Task: estimate the r²SCAN+rVV10 result for the band of the bend of OH bonded to Hf and Si (mixed with the Si-O stretch of OH bonded to Si; one mode per cell) at the reacting site after the step O-Hf(OMe)3* → O-HfH(OMe)2* + H2C=O (earlier: Hf(OMe)4 monomer binds at O-H and loses OMe as MeOH) on (101)-oriented alpha-cristobalite SiO₂ with 4.9 Q3 Si-OH surface sites per nm² (1.6 nm² per periodic cell) (remark: such values missed their lab check in r2SCAN+rVV10; the product may have lower forms).
Answer: ω_harm 986 cm-1